DFT results

crystal & symmetry & system & functional & remark & result \\
\hline
HgMnSeTe & P3m1, trigonal & - & PET-OMat-S (machine-learned potential) & not the ground state & G_VRH 12.73 GPa; Young's modulus (Voigt–Reuss–Hill average) 34.48 GPa; c11 57.62 GPa; c12 33.61 GPa; c13 27.11 GPa; c33 63.68 GPa \\
Ca6Te2Se3 & C2/m & - & DFT-LDA & - & B0 43 GPa \\
Sr₂PdH₄ & I4/mmm, tetragonal & - & PET-MAD-S 1.6 (machine-learned potential) & - & B0 38 GPa \\
silicon(IV) oxide & P6₃22, hexagonal & uniaxially strained by +2.4% along [0001] & DFT (r2SCAN) & - & strain energy 6.425 meV/atom; uniaxial stress σ (positive in tension) 5.557 GPa \\
In2TaAsO8 & Cmmm & - & hybrid DFT (HSE06) & - & calculated Eg (direct) 2.865 eV; mh* (harmonic average over directions) 1.861 m₀; G_VRH 93.33 GPa; Young's modulus (Voigt–Reuss–Hill average) 242.4 GPa; Poisson's ratio νH in the Hill approximation 0.299; longitudinal acoustic velocity (polycrystalline average) 6.664 km/s \\
Sc₂GaN₃ & I4/mmm, tetragonal & at 3 gigapascals & hybrid DFT (HSE06) & - & calculated Eg (direct) 1.552 eV \\
InGaBP₃ & Cm, monoclinic & - & CAM-B3LYP & - & calculated band gap Eg 3.88 eV \\
PdNiGe₂ & Pmc2₁, orthorhombic & at the lattice parameters of CoNiGe₂ & DFT (r2SCAN) & - & e-ph coupling constant 0.230; electron mean free path (EMFP) at 300 K 14.20 nm \\
MgScTi & I4mm, tetragonal & - & DFT (r2SCAN) & - & formation energy per atom 0.04 eV/atom \\
Mg₄STe₂Se & Pm, monoclinic & - & r²SCAN+rVV10 & - & calculated band gap Eg 2.12 eV \\
HfAu2Al & Fm-3m & - & DFT-LDA & - & volume per atom 17.1 Å3/atom \\
CsTlSnCl₅Br & Imm2, orthorhombic & - & DFT-LDA & - & calculated band gap Eg 1.72 eV \\